Computed values

Crystal	Symmetry	Method	N(E) within ~0.4 eV of E<sub>F</sub> [states/eV per atom]
B2 ScAl	#221	LAK	0.413
Ni3Au2Ag3Sn4	P2/m	DFT (LDA)	0.411